Relaxed structures from a DFT study of an ordered monolayer of the amine C18H39N (R-NH2 → RNH2*, R = octadecyl) on bare Ti(0001)

They can include metastable forms, forms that only their symmetry keeps from distorting, and reference structures, such as a clean host or a free molecule. Many lattices were held, and may come from another functional. Learned potentials proposed many of the starting structures, and made any amorphous part.

A slab (36 C, 78 H, 2 N and 20 Ti atoms), relaxed in rev-vdW-DF2 with the first 10 atoms held:
136
Lattice="-7.319 2.5354 0 0 -5.0707 0 0 0 54" pbc="T T F"
Ti -2.928 -3.38 1
Ti 0 -3.381 1
Ti -4.391 -0.845 1
Ti -1.464 -0.845 1
Ti -5.855 1.69 1
Ti -1.464 -4.226 3.313
Ti -5.855 -1.69 3.313
Ti -2.928 -1.69 3.313
Ti 0 -1.69 3.313
Ti -4.391 0.845 3.313
Ti -2.894 -3.435 5.726
Ti -0.109 -3.393 5.652
Ti -4.431 -0.761 5.657
Ti -1.414 -0.714 5.68
Ti -5.715 1.657 5.67
Ti -5.902 -1.702 7.712
Ti -2.871 -1.672 7.741
Ti -7.301 0.816 7.723
Ti -4.264 0.837 8.125
Ti -1.402 -4.224 8.307
H -5.682 0.604 10.219
N -4.722 0.992 10.328
H -0.397 0.003 10.517
N -1.236 -4.465 10.569
H -5.545 -2.189 10.629
H -3.8 -2.253 10.786
H -2.021 -0.027 10.779
H -4.164 0.274 10.81
C -4.724 -2.799 11.06
H -0.147 -2.86 11.321
H -1.888 -2.645 11.37
C -1.091 -3.384 11.561
C -4.854 -2.93 12.571
H -5.817 1.655 12.825
H -5.561 -0.915 12.938
C -1.111 -3.812 13.033
H -4.065 -3.606 12.953
H -3.804 -1.087 12.973
H -0.273 -4.502 13.242
H -2.037 0.686 13.242
C -4.748 -1.583 13.28
H -0.117 -2.021 13.718
H -1.875 -1.907 13.705
C -1.039 -2.59 13.953
C -4.78 -1.709 14.8
H -3.956 -2.371 15.129
H -5.713 -2.224 15.103
H -3.749 0.144 15.224
H -5.508 0.286 15.219
C -1.067 -2.88 15.455
C -4.678 -0.375 15.533
H -0.225 -3.543 15.727
H -1.987 -3.441 15.711
H -0.089 -1.032 16.002
H -1.849 -0.94 15.997
C -1.003 -1.594 16.282
C -4.695 -0.53 17.052
H -3.856 -1.182 17.365
H -5.616 -1.067 17.354
H -3.694 -3.738 17.5
H -5.454 1.447 17.491
C -1.015 -1.799 17.797
C -4.615 0.796 17.802
H -0.169 -2.448 18.093
H -1.93 -2.349 18.09
H -0.029 -5.004 18.272
H -1.789 0.166 18.265
C -0.944 -0.481 18.571
C -4.632 0.63 19.32
H -3.787 -0.013 19.632
H -5.548 0.082 19.617
H -3.652 -2.569 19.779
H -5.413 -2.472 19.762
C -4.569 -3.116 20.076
C -0.957 -0.647 20.091
H -0.11 -1.286 20.402
H -1.871 -1.196 20.393
H -1.744 -3.749 20.524
H -7.301 -1.304 20.543
C -0.897 -4.388 20.842
C -4.591 -3.28 21.594
H -5.506 1.24 21.89
H -3.745 1.151 21.91
H -3.619 -1.403 22.048
H -5.38 -1.313 22.028
C -4.534 -1.952 22.346
C -0.92 -4.54 22.363
H -0.073 -0.106 22.684
H -1.834 -0.018 22.664
H -1.712 -2.571 22.788
H -7.269 -0.121 22.81
C -0.865 -3.207 23.109
C -4.558 -2.108 23.866
H -5.472 -2.66 24.163
H -3.71 -2.744 24.186
H -3.591 -0.226 24.31
H -5.352 -0.14 24.285
C -0.889 -3.358 24.63
C -4.506 -0.776 24.61
H -1.802 -3.91 24.929
H -0.041 -3.992 24.951
H -1.687 -1.391 25.055
H -7.244 1.062 25.083
C -0.839 -2.026 25.378
C -4.532 -0.92 26.131
H -5.445 -1.471 26.431
H -3.683 -1.55 26.457
H -5.334 1.048 26.529
H -3.573 0.97 26.553
C -0.868 -2.181 26.898
C -4.485 0.421 26.861
H -0.022 -2.816 27.221
H -1.782 -2.734 27.191
H -1.666 -0.214 27.32
H -7.224 2.235 27.359
C -0.822 -0.851 27.648
C -4.51 0.303 28.385
H -5.333 -2.805 28.744
H -3.654 -0.312 28.725
H -5.418 -0.249 28.698
H -3.573 -2.859 28.762
C -4.475 -3.411 29.087
C -0.862 -1.002 29.17
H -0.03 -1.651 29.5
H -1.789 -1.534 29.463
H -1.612 -4.085 29.56
H -7.176 -1.683 29.648
C -0.796 -4.74 29.915
C -4.492 -3.513 30.611
H -5.381 1.007 30.961
H -3.605 1.022 30.985
H -4.507 -2.518 31.085
C -0.882 0.172 31.432
H -1.811 -0.345 31.725
H -0.039 -0.423 31.819
H -0.865 -3.924 31.945

A slab (36 C, 78 H, 2 N and 20 Ti atoms), relaxed in rev-vdW-DF2 with the first 10 atoms held:
136
Lattice="-7.319 2.5354 0 0 -5.0707 0 0 0 54" pbc="T T F"
Ti -2.928 -3.38 1
Ti 0 -3.381 1
Ti -4.391 -0.845 1
Ti -1.464 -0.845 1
Ti -5.855 1.69 1
Ti -1.464 -4.226 3.313
Ti -5.855 -1.69 3.313
Ti -2.928 -1.69 3.313
Ti 0 -1.69 3.313
Ti -4.391 0.845 3.313
Ti -2.796 -3.382 5.664
Ti -0.017 -3.438 5.723
Ti -4.509 -0.877 5.659
Ti -1.5 -0.698 5.68
Ti -5.793 1.764 5.659
Ti -2.935 -1.688 7.72
Ti -0.042 -1.676 7.732
Ti -4.325 0.804 7.719
Ti -5.955 -1.734 8.116
Ti -1.507 -4.168 8.307
H -4.562 -1.384 10.195
N -5.509 -1.799 10.33
H -2.493 -3.284 10.528
N -1.649 -3.882 10.564
H -4.643 1.399 10.612
H -0.865 -3.244 10.761
H -6.074 -1.094 10.818
H -6.381 1.435 10.84
C -5.457 -3.073 11.072
H -0.984 -0.641 11.331
H -2.725 -0.411 11.344
C -1.769 0.103 11.555
C -5.271 -2.933 12.576
H -4.3 -2.445 12.793
H -4.541 0.126 12.926
H -6.047 -2.26 12.987
H -6.296 0.288 13.01
C -1.691 0.518 13.028
H -0.753 -3.991 13.209
H -2.515 -3.858 13.276
C -5.348 0.79 13.29
H -0.913 -1.396 13.655
H -2.669 -1.278 13.721
C -1.739 -0.714 13.935
C -5.277 0.914 14.809
H -4.338 1.431 15.09
H -4.529 -1.078 15.207
H -6.288 -0.946 15.245
H -6.095 1.572 15.159
C -1.667 -0.442 15.439
C -5.356 -0.423 15.539
H -0.74 0.116 15.675
H -2.501 0.218 15.743
H -0.868 -2.386 15.943
H -2.628 -2.298 15.987
C -1.709 -1.737 16.253
C -5.315 -0.278 17.058
H -4.393 0.264 17.349
H -6.153 0.364 17.39
H -4.532 -2.253 17.468
H -6.293 -2.153 17.505
C -5.372 -1.612 17.798
C -1.666 -1.548 17.77
H -0.749 -0.994 18.049
H -2.51 -0.908 18.09
H -0.865 -3.51 18.207
H -2.626 -3.428 18.243
C -1.711 -2.874 18.532
C -5.332 -1.464 19.317
H -4.415 -0.914 19.608
H -6.177 -0.83 19.649
H -4.532 -3.432 19.726
H -6.293 1.721 19.761
C -5.378 -2.799 20.056
C -1.676 -2.722 20.053
H -0.762 -2.17 20.347
H -2.523 -2.09 20.382
H -0.87 -4.689 20.466
H -2.632 0.458 20.5
C -1.719 -4.059 20.796
C -5.342 -2.653 21.576
H -4.429 -2.098 21.87
H -6.19 -2.024 21.907
H -6.296 0.529 22.02
H -4.534 0.452 21.985
C -1.685 -3.917 22.318
C -5.382 1.082 22.315
H -0.772 -3.364 22.615
H -2.532 -3.287 22.648
H -0.877 -0.812 22.731
H -2.639 -0.738 22.764
C -1.726 -0.183 23.059
C -5.347 1.227 23.835
H -4.434 -3.289 24.129
H -4.54 -0.738 24.243
H -6.195 1.856 24.165
H -6.301 -0.662 24.277
C -5.388 -0.109 24.573
C -1.693 -0.037 24.581
H -0.782 -4.551 24.875
H -2.542 0.592 24.909
H -0.882 -2.001 24.996
H -2.644 -1.928 25.036
C -1.73 -1.371 25.326
C -5.353 0.032 26.094
H -4.44 0.585 26.391
H -6.202 0.659 26.426
H -6.306 -1.86 26.518
H -4.545 -1.935 26.484
C -5.394 -1.31 26.822
C -1.692 -1.22 26.847
H -0.779 -0.663 27.135
H -2.539 -0.59 27.176
H -0.882 -3.185 27.258
H -2.643 -3.107 27.309
C -1.727 -2.553 27.594
C -5.361 -1.195 28.346
H -4.528 -3.156 28.69
H -6.217 -0.586 28.692
H -4.454 -0.638 28.655
H -6.288 1.964 28.727
C -5.384 -2.554 29.045
C -1.677 -2.406 29.116
H -0.749 -1.875 29.405
H -0.929 -4.396 29.494
H -2.507 -1.757 29.452
H -2.683 0.812 29.597
C -1.741 -3.74 29.858
C -5.351 -2.457 30.568
H -4.459 -1.906 30.91
H -6.234 -1.925 30.953
H -5.328 1.617 31.038
C -1.642 -3.589 31.375
H -0.709 -3.075 31.662
H -2.48 -2.994 31.771
H -1.656 0.505 31.884

A slab (36 C, 78 H, 2 N and 20 Ti atoms), relaxed in rev-vdW-DF2 with the first 10 atoms held:
136
Lattice="-7.319 2.5354 0 0 -5.0707 0 0 0 54" pbc="T T F"
Ti -2.928 -3.38 1
Ti 0 -3.381 1
Ti -4.391 -0.845 1
Ti -1.464 -0.845 1
Ti -5.855 1.69 1
Ti -1.464 -4.226 3.313
Ti -5.855 -1.69 3.313
Ti -2.928 -1.69 3.313
Ti 0 -1.69 3.313
Ti -4.391 0.845 3.313
Ti -3.039 -3.385 5.649
Ti -0.038 -3.28 5.694
Ti -1.336 -0.884 5.657
Ti -4.317 -0.735 5.663
Ti -5.833 1.624 5.729
Ti -1.533 -4.268 7.722
Ti -5.809 -1.674 7.74
Ti -2.901 -1.734 7.727
Ti -4.374 0.792 8.248
Ti -7.237 0.958 8.172
H -1.275 -2.316 10.09
N -0.313 -1.985 10.341
H -7.083 -0.321 10.437
H -3.271 -3.801 10.454
N -4.222 0.854 10.491
H -4.869 1.619 10.731
H -3.496 -0.979 11.163
H -5.241 -0.806 11.281
C -4.29 -0.265 11.45
H -1.077 -0.41 11.483
C -0.347 -1.232 11.604
H -6.685 1.788 11.771
H -1.718 -2.56 12.596
H -0.022 -3.022 12.744
C -0.704 -2.149 12.773
C -4.167 0.153 12.917
H -3.164 0.59 13.093
H -4.894 0.961 13.127
H -3.657 -1.798 13.719
H -5.391 -1.466 13.667
C -4.408 -1.004 13.89
C -0.641 -1.534 14.17
H -1.373 -0.709 14.264
H -6.962 1.453 14.338
H -1.902 -3.057 15.034
H -0.177 -3.424 15.094
C -0.909 -2.603 15.229
C -4.377 -0.577 15.36
H -5.12 0.228 15.522
H -3.391 -0.128 15.591
H -5.639 -2.172 16.099
H -3.91 -2.529 16.173
C -4.652 -1.723 16.334
C -0.857 -2.131 16.679
H -1.599 -1.327 16.843
H -7.185 0.854 16.89
H -2.1 -3.736 17.418
H -0.369 -4.08 17.474
C -1.116 -3.281 17.652
C -4.63 -1.301 17.804
H -3.647 -0.848 18.041
H -5.378 -0.501 17.971
H -5.883 -2.909 18.53
H -4.152 -3.258 18.594
C -4.898 -2.458 18.768
C -1.088 -2.887 19.127
H -1.837 -2.094 19.315
H -0.104 -2.439 19.371
H -2.331 0.547 19.798
H -0.598 -4.862 19.862
C -1.351 -4.073 20.055
C -4.874 -2.057 20.243
H -5.625 -1.264 20.424
H -3.892 -1.603 20.485
H -6.116 1.386 20.942
H -4.384 1.047 21.003
C -5.135 -3.231 21.188
C -1.337 -3.712 21.538
H -2.093 -2.927 21.736
H -0.358 -3.26 21.796
H -2.574 -0.29 22.193
H -0.839 -0.624 22.25
C -1.595 0.161 22.451
C -5.115 -2.852 22.669
H -4.135 -2.397 22.917
H -5.87 -2.065 22.859
H -6.35 0.577 23.347
H -4.615 0.245 23.403
C -5.37 1.032 23.598
C -1.579 0.513 23.937
H -2.334 -3.773 24.139
H -0.6 -4.105 24.194
H -1.078 -1.469 24.649
H -2.813 -1.139 24.592
C -1.835 -0.686 24.849
C -5.352 1.397 25.082
H -4.374 -3.217 25.335
H -6.11 -2.891 25.279
H -6.581 -0.256 25.746
H -4.845 -0.58 25.805
C -5.604 0.202 26.001
C -1.817 -0.33 26.335
H -2.574 0.454 26.533
H -0.839 0.125 26.589
H -3.051 -1.978 27.002
H -1.315 -2.308 27.06
C -2.072 -1.523 27.255
C -5.591 0.56 27.488
H -4.613 1.012 27.747
H -6.348 1.344 27.684
H -6.831 -1.088 28.144
H -5.097 -1.423 28.202
C -5.851 -0.638 28.402
C -2.053 -1.153 28.737
H -2.804 -0.36 28.925
H -1.072 -0.703 28.987
H -3.303 -2.779 29.425
H -1.571 -3.127 29.49
C -2.32 -2.331 29.673
C -5.835 -0.285 29.889
H -4.853 0.158 30.149
H -6.585 0.504 30.089
H -5.37 -2.279 30.579
H -7.095 -1.91 30.552
C -6.105 -1.483 30.8
C -2.302 -1.94 31.151
H -3.027 -1.123 31.316
H -1.31 -1.518 31.402
H -3.626 -3.509 31.888
H -1.898 -3.929 31.957
C -2.619 -3.105 32.088
C -6.055 -1.133 32.287
H -6.797 -0.357 32.538
H -5.062 -0.747 32.571
H -6.263 -2.012 32.918
H -2.588 -2.796 33.145

A slab (20 Ti atoms), relaxed in rev-vdW-DF2 with the first 10 atoms held:
20
Lattice="-7.319 2.5354 0 0 -5.0707 0 0 0 54" pbc="T T F"
Ti -2.928 -3.38 1
Ti 0 -3.381 1
Ti -4.391 -0.845 1
Ti -1.464 -0.845 1
Ti -5.855 1.69 1
Ti -1.464 -4.226 3.313
Ti -5.855 -1.69 3.313
Ti -2.928 -1.69 3.313
Ti 0 -1.69 3.313
Ti -4.391 0.845 3.313
Ti -2.937 -3.38 5.691
Ti -7.317 -0.826 5.689
Ti -4.372 -0.821 5.691
Ti -1.434 -0.844 5.691
Ti -5.841 1.685 5.694
Ti -1.456 -4.225 7.827
Ti -5.842 -1.687 7.818
Ti -2.913 -1.69 7.827
Ti -7.306 0.847 7.851
Ti -4.382 0.845 7.856

A slab (18 C, 39 H, 1 N and 12 Ti atoms), relaxed in rev-vdW-DF2 with the first 6 atoms held:
70
Lattice="4.3914 2.5354 0 -4.3914 2.5354 0 0 0 54" pbc="T T F"
Ti -2.928 1.69 1
Ti 0 1.69 1
Ti 2.928 1.69 1
Ti -1.464 0.845 3.313
Ti 1.464 0.845 3.313
Ti 0 3.381 3.313
Ti -0.1 1.645 5.68
Ti 2.92 1.799 5.684
Ti 1.541 4.18 5.672
Ti 1.447 0.851 7.74
Ti 0 3.398 7.743
Ti -1.516 0.89 8.236
H 4.022 2.735 10.374
N 3.095 3.195 10.457
H 1.937 1.477 10.652
H -1.147 1.596 10.856
C 2.161 2.379 11.257
H 1.21 2.939 11.332
H -0.741 3.99 12.519
C 2.671 1.963 12.634
H -2.903 2.693 12.65
C 1.687 1.017 13.323
H 2.858 2.852 13.268
H 0.711 1.528 13.445
H -1.254 2.523 14.556
H 0.964 3.763 14.626
C -2.232 3.029 14.679
C -3.223 2.062 15.326
H -2.044 3.88 15.362
H -4.195 2.575 15.469
H 2.615 3.516 16.516
H 0.435 2.237 16.593
C 1.645 4.031 16.663
C 0.651 3.062 17.301
H -2.539 2.327 17.364
H -0.317 3.58 17.457
H 2.099 1.958 18.47
H -0.085 0.69 18.557
C 1.133 2.478 18.628
C 0.137 1.512 19.266
H 1.351 3.301 19.335
H -0.826 2.034 19.429
H -2.802 2.939 20.425
H -0.59 4.205 20.525
C 0.625 0.924 20.589
C 4.023 2.493 21.23
H 0.848 1.746 21.297
H 3.059 3.014 21.392
H 1.082 3.926 22.399
H -1.094 2.653 22.496
C 0.117 4.446 22.557
C -0.878 3.481 23.199
H 0.336 0.2 23.262
H -1.844 4.002 23.352
H 0.569 2.389 24.381
H -1.597 1.108 24.478
C -0.398 2.908 24.531
C -1.397 1.947 25.173
H -0.185 3.739 25.231
H -2.367 2.465 25.303
H 0.032 0.872 26.399
C -0.939 1.391 26.522
H 2.257 2.127 26.46
H -0.747 2.229 27.219
C 2.441 2.97 27.152
H 1.471 3.489 27.258
H -0.546 4.433 28.434
C 2.884 2.433 28.512
H 2.144 1.735 28.934
H 3.023 3.253 29.236

A slab (18 C, 39 H, 1 N and 12 Ti atoms), relaxed in rev-vdW-DF2 with the first 6 atoms held:
70
Lattice="4.3914 2.5354 0 -4.3914 2.5354 0 0 0 54" pbc="T T F"
Ti -2.928 1.69 1
Ti 0 1.69 1
Ti 2.928 1.69 1
Ti -1.464 0.845 3.313
Ti 1.464 0.845 3.313
Ti 0 3.381 3.313
Ti -0.01 1.799 5.685
Ti -1.373 4.191 5.674
Ti 1.38 4.174 5.678
Ti -1.47 0.849 7.749
Ti 1.471 0.854 7.734
Ti -0.016 3.419 8.238
H -0.011 2.104 10.408
N 0.073 3.137 10.463
H 2.145 3.281 10.61
H -0.799 3.498 10.872
C 1.266 3.53 11.239
H -3.134 2.096 11.332
H 1.371 1.754 12.459
H -0.834 0.481 12.589
C 1.404 2.854 12.6
H 0.546 3.107 13.253
C 2.718 3.237 13.28
H -1.646 1.799 13.438
H -3.665 2.68 14.543
H -1.465 3.966 14.451
C 2.962 2.527 14.61
C -0.095 0.364 15.253
H 2.135 2.755 15.311
H -0.061 1.46 15.42
H 0.14 3.618 16.403
H -2.066 2.35 16.493
C 0.17 4.712 16.573
C -2.885 2.551 17.21
H 3.741 2.392 17.284
H 1.532 1.109 17.393
H 1.76 3.255 18.332
H -0.453 1.997 18.431
C -2.607 1.812 18.517
H -3.426 2.011 19.235
C -1.271 2.186 19.154
H -1.25 3.277 19.349
H 3.385 2.879 20.256
H 1.17 1.622 20.354
C -0.983 1.435 20.451
C 0.356 1.806 21.082
H -1.798 1.624 21.177
H 0.378 2.895 21.284
H -3.764 2.494 22.174
H -1.588 3.766 22.275
C 0.65 1.048 22.374
C 1.991 1.419 23.002
H -0.162 1.233 23.103
H 2.013 2.509 23.198
H -2.13 2.112 24.104
H 0.045 3.376 24.201
C -2.108 3.203 24.298
C -0.769 3.581 24.924
H 1.469 0.857 25.023
H 3.648 2.139 25.099
H -0.52 1.762 26.073
H 1.676 2.992 26.104
C -0.475 2.857 26.237
C 0.881 3.225 26.835
H -1.273 3.085 26.969
H 0.924 4.32 26.986
H 1.124 1.419 28.034
C 1.167 2.515 28.156
H 2.165 2.769 28.548
H 0.425 2.79 28.923

A slab (18 C, 39 H, 1 N and 12 Ti atoms), relaxed in rev-vdW-DF2 with the first 6 atoms held:
70
Lattice="4.3914 2.5354 0 -4.3914 2.5354 0 0 0 54" pbc="T T F"
Ti -2.928 1.69 1
Ti 0 1.69 1
Ti 2.928 1.69 1
Ti -1.464 0.845 3.313
Ti 1.464 0.845 3.313
Ti 0 3.381 3.313
Ti -0.005 1.778 5.674
Ti -1.371 4.167 5.683
Ti 1.376 4.155 5.685
Ti -2.93 3.365 7.739
Ti 2.944 3.369 7.75
Ti 0.015 3.321 8.235
H 0.033 4.591 10.436
N -0.066 3.56 10.464
H -2.137 3.443 10.648
H 0.806 3.171 10.844
H -1.257 2.059 11.309
C -1.25 3.164 11.252
H 3.108 2.366 12.531
C -1.346 3.799 12.637
H 0.89 1.152 12.656
C -2.658 3.428 13.328
H -0.483 3.5 13.264
H -2.709 2.328 13.456
H 1.572 2.674 14.546
H -0.636 1.444 14.64
C 1.523 1.574 14.679
C 0.193 1.204 15.335
H -2.034 3.854 15.361
H 0.15 0.107 15.483
H -0.008 3.003 16.52
H -2.207 1.762 16.618
C -0.048 1.906 16.671
C -1.38 1.534 17.32
H 0.78 1.67 17.367
H 2.975 2.973 17.478
H -1.598 3.342 18.489
C -1.632 2.246 18.648
H 0.602 4.626 18.588
C -2.965 1.871 19.294
H -0.806 2.02 19.35
H 1.395 3.311 19.459
H 1.202 1.149 20.453
H 3.4 2.44 20.551
C -3.225 2.589 20.617
H -2.402 2.368 21.324
C -0.169 4.754 21.258
H -0.205 3.658 21.423
H -0.391 1.496 22.419
H 1.803 2.796 22.516
C -0.429 0.401 22.582
C 2.626 2.566 23.221
H -4 2.711 23.289
H -1.805 4.005 23.378
H -1.982 1.836 24.396
H 0.213 3.139 24.496
C 2.371 3.275 24.551
C 1.038 2.899 25.194
H 1 1.801 25.334
H 3.196 3.045 25.251
H -3.571 2.149 26.403
H -1.371 3.447 26.474
C 0.785 3.584 26.536
C -0.549 3.193 27.17
H 1.607 3.339 27.236
H -0.582 2.094 27.286
H 3.611 2.421 28.436
C -0.793 3.857 28.524
H -1.766 3.566 28.95
H -0.011 3.576 29.249

A slab (36 C, 78 H, 2 N and 28 Ti atoms), relaxed in rev-vdW-DF2 with the first 14 atoms held:
144
Lattice="-10.2465 2.5354 0 0 -5.0707 0 0 0 54" pbc="T T F"
Ti -5.855 -3.381 1
Ti -2.928 -3.381 1
Ti 0 -3.381 1
Ti -7.319 -0.845 1
Ti -4.391 -0.845 1
Ti -1.464 -0.845 1
Ti -8.783 1.69 1
Ti -1.464 -4.226 3.313
Ti -8.783 -1.69 3.313
Ti -5.855 -1.69 3.313
Ti -2.928 -1.69 3.313
Ti 0 -1.69 3.313
Ti -7.319 0.845 3.313
Ti -4.391 0.845 3.313
Ti -4.384 -0.989 5.617
Ti -0.077 -3.458 5.69
Ti -5.955 -3.425 5.705
Ti -2.833 -3.378 5.695
Ti -7.333 -0.757 5.678
Ti -1.51 -0.76 5.681
Ti -8.702 1.64 5.681
Ti -0.003 -1.68 7.739
Ti -4.388 0.785 7.7
Ti -8.78 -1.715 7.77
Ti -5.915 -1.66 7.767
Ti -2.891 -1.663 7.824
Ti -1.51 -4.243 8.255
Ti -7.337 0.805 8.272
H -6.388 -3.354 10.426
H -0.834 -3.204 10.414
N -1.415 -4.061 10.459
N -6.955 0.85 10.475
H -6.285 0.083 10.636
H -0.786 -4.829 10.736
H -3.562 -0.65 10.942
H -3.293 -3.265 10.951
H -8.84 -0.986 11.11
H -8.818 1.513 11.172
C -2.522 -3.897 11.429
C -7.963 0.927 11.557
C -3.115 -0.165 11.835
C -8.431 -0.454 11.993
H -2.303 -0.837 12.184
H -2.159 -3.366 12.332
H -7.558 -1.046 12.334
H -7.549 1.468 12.43
H -5.235 -1.852 12.612
H -4.974 0.647 12.595
H -0.098 -2.327 12.758
H -0.137 -4.845 12.868
C -4.151 -0.005 12.947
C -9.463 -0.361 13.118
C -4.726 -1.329 13.447
C -9.924 -1.707 13.675
H -3.896 -1.995 13.756
H -3.693 0.531 13.802
H -9.043 0.242 13.948
H -9.043 -2.285 14.014
H -6.533 -0.502 14.309
H -6.744 -3.022 14.363
H -1.515 -3.463 14.517
H -1.703 -0.907 14.513
C -5.69 -1.15 14.619
C -0.669 -4.104 14.832
C -6.236 -2.463 15.174
C -1.211 -0.366 15.345
H -5.175 -0.598 15.43
H -5.394 -3.107 15.496
H -0.18 -3.561 15.666
H -0.369 -1.009 15.665
H -8.037 -1.613 16.021
H -8.275 0.941 16.048
H -3.257 -2.071 16.183
H -3.036 0.443 16.185
C -7.205 -2.271 16.339
C -2.199 -0.211 16.501
C -7.775 1.488 16.874
C -2.758 -1.537 17.015
H -6.694 -1.731 17.159
H -6.945 0.832 17.204
H -1.923 -2.19 17.333
H -1.703 0.323 17.336
H -9.833 -0.179 17.727
H -9.591 2.332 17.692
H -4.805 -3.23 17.872
H -4.577 -0.715 17.854
C -8.762 1.677 18.024
C -3.742 -1.369 18.173
C -9.333 0.364 18.554
C -4.305 -2.689 18.699
H -8.264 -2.85 18.85
H -8.504 -0.293 18.883
H -3.471 -3.341 19.023
H -3.242 -0.83 19.002
H -1.144 -3.839 19.404
H -0.903 -1.328 19.376
H -6.118 -1.848 19.532
H -6.364 0.708 19.558
C -0.073 -1.984 19.705
C -5.288 -2.508 19.855
C -0.645 -3.298 20.233
C -5.861 1.249 20.384
H -9.82 1.092 20.532
H -10.062 -1.419 20.561
H -4.785 -1.97 20.683
H -5.033 0.593 20.713
H -2.459 -2.454 21.056
H -2.706 0.105 21.089
H -7.679 -2.978 21.207
H -7.915 -0.421 21.263
C -1.631 -3.111 21.384
C -6.846 1.44 21.537
C -2.202 -4.424 21.914
C -7.413 0.13 22.082
H -1.129 -2.57 22.21
H -1.371 -0.01 22.239
H -6.346 -3.079 22.358
H -6.581 -0.519 22.414
H -4.017 -3.586 22.741
H -4.251 -1.026 22.799
H -9.23 0.976 22.899
H -9.447 -1.545 22.982
C -3.183 -4.234 23.07
C -8.395 0.33 23.236
C -3.742 -0.475 23.615
C -8.958 -0.975 23.796
H -2.68 -3.685 23.889
H -2.905 -1.125 23.938
H -7.896 0.891 24.05
H -8.125 -1.611 24.152
H -5.756 -2.189 24.549
H -5.555 0.348 24.454
H -0.543 -2.669 24.576
H -0.747 -0.135 24.711
C -4.712 -0.288 24.781
C -9.955 -0.765 24.936
C -5.243 -1.609 25.334
C -0.258 -4.609 25.499
H -4.204 0.275 25.587
H -4.421 -2.234 25.719
H -9.467 -0.188 25.744
H -9.697 2.379 25.924
H -5.959 -1.45 26.156
H -1 -4.433 26.295

A slab (36 C, 78 H, 2 N and 28 Ti atoms), relaxed in rev-vdW-DF2 with the first 14 atoms held:
144
Lattice="-10.2465 2.5354 0 0 -5.0707 0 0 0 54" pbc="T T F"
Ti -5.855 -3.381 1
Ti -2.928 -3.381 1
Ti 0 -3.381 1
Ti -7.319 -0.845 1
Ti -4.391 -0.845 1
Ti -1.464 -0.845 1
Ti -8.783 1.69 1
Ti -1.464 -4.226 3.313
Ti -8.783 -1.69 3.313
Ti -5.855 -1.69 3.313
Ti -2.928 -1.69 3.313
Ti 0 -1.69 3.313
Ti -7.319 0.845 3.313
Ti -4.391 0.845 3.313
Ti -2.918 -3.522 5.608
Ti -5.878 -3.293 5.677
Ti -0.043 -3.269 5.697
Ti -7.249 -0.892 5.681
Ti -4.497 -0.899 5.694
Ti -1.368 -0.824 5.693
Ti -8.872 1.63 5.7
Ti -2.918 -1.746 7.683
Ti -4.445 0.857 7.748
Ti -1.429 -4.166 7.83
Ti -8.792 -1.668 7.756
Ti -7.333 0.816 7.767
Ti -5.887 -1.738 8.249
Ti -0.065 -1.645 8.294
H -4.479 -2.416 10.184
N -5.395 -1.981 10.416
H -9.265 0.544 10.541
N -10.176 1.038 10.517
H -9.969 2.034 10.676
H -5.182 -1.036 10.766
H -6.42 1.347 10.947
H -2.601 -0.896 11.007
H -8.025 -1.867 11.143
H -1.255 -2.983 11.181
C -6.105 -2.781 11.436
C -0.841 -2.03 11.559
C -1.981 -1.079 11.907
C -7.312 -2.036 11.977
H -1.568 -0.094 12.201
H -5.423 -3.042 12.271
H -6.999 -1.029 12.319
H -0.269 -2.246 12.482
H -3.246 -2.619 12.748
H -4.653 -0.528 12.774
H -8.307 1.294 12.804
H -9.917 -1.86 12.894
C -7.979 -2.772 13.137
C -2.81 -1.649 13.062
C -3.925 -0.738 13.581
C -9.168 -1.999 13.696
H -7.239 -2.946 13.942
H -2.134 -1.886 13.908
H -3.5 0.246 13.861
H -8.836 -0.979 13.976
H -5.022 -2.35 14.52
H -6.562 -0.359 14.495
H -1.511 -4.237 14.608
H -10.188 1.404 14.628
C -4.652 -1.34 14.787
C -9.84 2.42 14.902
C -5.821 -0.502 15.305
C -0.773 -4.368 15.422
H -3.924 -1.497 15.607
H -5.462 0.513 15.567
H -0.424 -3.347 15.678
H -9.098 -2.79 15.712
H -8.442 -0.191 16.225
H -3.38 -4.034 16.314
H -6.853 -2.147 16.262
H -1.808 -0.933 16.387
C -6.511 -1.124 16.521
C -1.462 0.09 16.638
C -7.7 -0.313 17.037
C -2.645 -4.153 17.134
H -5.773 -1.252 17.336
H -7.362 0.711 17.294
H -2.298 -3.128 17.377
H -0.728 -0.032 17.458
H -0.067 -2.547 17.958
H -8.716 -1.963 18.001
H -5.256 1.266 18.034
H -3.682 -0.708 18.111
C -8.379 -0.938 18.256
C -3.337 0.317 18.355
C -9.572 -0.131 18.771
C -4.521 -3.927 18.853
H -9.237 0.894 19.027
H -4.175 -2.904 19.104
H -7.639 -1.059 19.07
H -2.601 0.199 19.173
H -0.339 -4.318 19.733
H -1.935 -2.359 19.699
H -5.555 -0.494 19.811
H -7.134 1.473 19.778
C -0.003 -3.294 19.99
C -5.208 0.527 20.069
C -1.193 -2.488 20.511
C -6.391 1.342 20.589
H -0.856 -1.467 20.778
H -9.506 -0.881 20.802
H -6.048 -2.708 20.853
H -4.468 0.395 20.882
H -2.208 -4.149 21.454
H -3.803 -2.189 21.455
H -7.4 -0.319 21.534
H -9.005 1.629 21.544
C -1.869 -3.129 21.723
C -7.064 0.703 21.802
C -3.055 -2.328 22.261
C -8.251 1.497 22.344
H -1.123 -3.263 22.529
H -2.716 -1.31 22.537
H -7.917 -2.553 22.616
H -6.315 0.57 22.607
H -4.072 -3.997 23.19
H -5.668 -2.055 23.244
H -0.606 -0.782 23.342
H -9.236 -0.185 23.28
C -3.724 -2.983 23.47
C -8.902 0.835 23.558
C -4.899 -2.183 24.031
C -10.086 1.614 24.129
H -2.971 -3.132 24.268
H -4.559 -1.16 24.289
H -8.141 0.697 24.35
H -9.755 -2.438 24.413
H -7.496 -1.895 25.045
H -5.865 1.22 25.005
H -0.801 -2.619 25.057
H -2.435 -0.667 25.159
C -5.536 -2.827 25.263
C -0.472 -1.602 25.344
C -6.715 -2.026 25.814
C -1.653 -0.822 25.921
H -4.765 -2.945 26.047
H -6.394 -1.021 26.135
H -9.946 0.793 26.123
H -1.334 0.173 26.274
H -7.178 -2.524 26.681
H -2.113 -1.347 26.772
